crystal	space group	system	method	remark	result
Sc2InN3	P-3m1	-2.4% biaxial strain in the (0001) plane	LAK	-	E$_{strain}$ 21.55 meV atom⁻¹; average of the two in-plane principal stresses (tension taken as positive) -11.91 GPa
B$_4$PAs$_2$Sb	Pmm2	+1% biaxial strain in the (100) plane, other dimensions held	GFN1-xTB (tight binding)	-	E$_{strain}$ 3.167 meV atom⁻¹; average of the two in-plane principal stresses (tension taken as positive) 3.635 GPa
moganite (SiO2)	C2/c	+3% biaxial strain in the (100) plane	BKS (force field)	doubtful	E$_{strain}$ 9.174 meV atom⁻¹; average of the two in-plane principal stresses (tension taken as positive) 3.894 GPa
CdInPSe	R3m	-1.5% uniaxial strain along [0001]	PBEsol	-	E$_{strain}$ 1.614 meV atom⁻¹; σ (uniaxial, tension positive) -1.249 GPa
CuHg$_2$InTe$_4$	Cm	+3.6% biaxial strain in the (010) plane, other dimensions held	PBEsol	-	E$_{strain}$ 24.38 meV atom⁻¹; average of the two in-plane principal stresses (tension taken as positive) 3.141 GPa
Ga6N2P3As	P3m1	+3% biaxial strain in the (0001) plane, other dimensions held	MACE-MPA-0 (machine-learned potential)	-	E$_{strain}$ 17.54 meV atom⁻¹; average of the two in-plane principal stresses (tension taken as positive) 4.798 GPa
CaZn$_4$Se$_4$Te	Imm2	+3% shear strain between [100] and [010]	PBEsol	-	E$_{strain}$ 0.785 meV atom⁻¹; shear stress 0.328 GPa
La$_2$Ag$_2$O$_5$	C2/m	-1.5% biaxial strain in the (100) plane	HSE06	doubtful	E$_{strain}$ 4.694 meV atom⁻¹
wurtzite CdTe	-	+1.5% biaxial strain in the (11-20) plane, other dimensions held	PBEsol	-	E$_{strain}$ 4.291 meV atom⁻¹; average of the two in-plane principal stresses (tension taken as positive) 1.318 GPa
MgSc$_2$Pd$_3$	P4/mmm	+1.2% uniaxial strain along [110]	PET-OMat-S (machine-learned potential)	-	E$_{strain}$ 0.769 meV atom⁻¹; σ (uniaxial, tension positive) 1.159 GPa
Bi$_2$O$_2$Te	I4/mmm	-0.8% biaxial strain in the (001) plane	r2SCAN	-	E$_{strain}$ 1.510 meV atom⁻¹; average of the two in-plane principal stresses (tension taken as positive) -1.489 GPa
SrCaN$_4$	C2	+1% uniaxial strain along [010]	MACE-MPA-0 (machine-learned potential)	-	E$_{strain}$ 0.216 meV atom⁻¹; σ (uniaxial, tension positive) 0.438 GPa
LiO	P-62m	+3% uniaxial strain along [1-100], other dimensions held	LDA	-	E$_{strain}$ 3.639 meV atom⁻¹; σ (uniaxial, tension positive) 5.194 GPa
HfTiGe$_4$	Amm2	+1.2% biaxial strain in the (001) plane	PET-OMat-S (machine-learned potential)	-	E$_{strain}$ 2.991 meV atom⁻¹; average of the two in-plane principal stresses (tension taken as positive) 2.276 GPa
thortveitite-type In$_2$Si$_2$O$_7$	-	-2% uniaxial strain along [001]	SOGGA	-	E$_{strain}$ 2.300 meV atom⁻¹; σ (uniaxial, tension positive) -2.785 GPa
B-Ta$_2$O$_5$	-	-1.5% biaxial strain in the (001) plane	PET-OMAD-S (machine-learned potential)	-	E$_{strain}$ 4.372 meV atom⁻¹; average of the two in-plane principal stresses (tension taken as positive) -3.988 GPa
AlBN$_2$	P$\bar{4}$m2	+1.5% shear strain between [100] and [001]	PBEsol	-	E$_{strain}$ 1.200 meV atom⁻¹; shear stress 3.181 GPa
ZnCdAt$_4$	P222$_1$	+5.4% shear strain between [010] and [001]	r2SCAN+D3(BJ)	-	E$_{strain}$ 4.116 meV atom⁻¹; shear stress 0.586 GPa
Y$_2$O$_2$Se	P$\bar{3}$m1	+1.2% biaxial strain in the (0001) plane	PBEsol	-	E$_{strain}$ 3.212 meV atom⁻¹; average of the two in-plane principal stresses (tension taken as positive) 2.604 GPa
Pd3Si2	R-3m	-1.2% biaxial strain in the (0001) plane	HSE06	doubtful	E$_{strain}$ 3.351 meV atom⁻¹
chalcopyrite ZnSiN$_2$	-	+3% biaxial strain in the (110) plane	mBEEF	-	E$_{strain}$ 26.17 meV atom⁻¹; average of the two in-plane principal stresses (tension taken as positive) 12.52 GPa
NbMo$_2$Si$_6$	C222	+1% biaxial strain in the (001) plane	SevenNet-0 (machine-learned potential)	-	E$_{strain}$ 1.818 meV atom⁻¹; average of the two in-plane principal stresses (tension taken as positive) 2.066 GPa
MgCd2HgS4	Pm	-2.4% uniaxial strain along [001]	MS-PBEl	-	E$_{strain}$ 2.256 meV atom⁻¹; σ (uniaxial, tension positive) -1.169 GPa
A15 Ti$_3$Pt	-	+2% biaxial strain in the (111) plane, other dimensions held	MEAM (force field)	-	E$_{strain}$ 13.74 meV atom⁻¹; average of the two in-plane principal stresses (tension taken as positive) 6.361 GPa
half-Heusler HfPtGe	F$\bar{4}$3m	+3.6% uniaxial strain along [001], other dimensions held	PBEsol	-	E$_{strain}$ 15.94 meV atom⁻¹; σ (uniaxial, tension positive) 7.411 GPa
KCaBr$_3$	Cmcm	-0.75% biaxial strain in the (001) plane	r2SCAN	-	E$_{strain}$ 0.450 meV atom⁻¹; average of the two in-plane principal stresses (tension taken as positive) -0.301 GPa
Ca$_2$Pt$_5$AuAl$_4$	Cmmm	+1.5% uniaxial strain along [001], other dimensions held	CHGNet 0.3.0 (machine-learned potential)	-	E$_{strain}$ 2.383 meV atom⁻¹; σ (uniaxial, tension positive) 2.583 GPa
MnNi$_3$Ga$_2$	P$\bar{3}$m1	-0.75% biaxial strain in the (0001) plane	HSE06	doubtful	E$_{strain}$ 1.274 meV atom⁻¹; average of the two in-plane principal stresses (tension taken as positive) -2.344 GPa
tetragonal SrTiO3	I4/mcm	+1% uniaxial strain along [100]	r2SCAN	-	E$_{strain}$ 1.033 meV atom⁻¹; σ (uniaxial, tension positive) 2.802 GPa
K$_2$CaSn$_2$S$_4$	C2/m	+1.2% biaxial strain in the (100) plane	r2SCAN	-	E$_{strain}$ 0.824 meV atom⁻¹; average of the two in-plane principal stresses (tension taken as positive) 0.358 GPa
In3GaSe2S2	R3m	+1% biaxial strain in the (0001) plane	rev-vdW-DF2	-	E$_{strain}$ 1.333 meV atom⁻¹; average of the two in-plane principal stresses (tension taken as positive) 0.837 GPa
MnP-type PtGe	Pnma	+1.5% biaxial strain in the (100) plane, other dimensions held	SevenNet-0 (machine-learned potential)	-	E$_{strain}$ 5.625 meV atom⁻¹; average of the two in-plane principal stresses (tension taken as positive) 3.361 GPa